Computed values

HSE predicts that Bi5TiLa3 (#193) (at the r2SCAN equilibrium geometry) (remark: without dispersion, so weakly bound layers or chains may lie too far apart) has a mean Fermi velocity of 7.52 ×10⁵ m/s.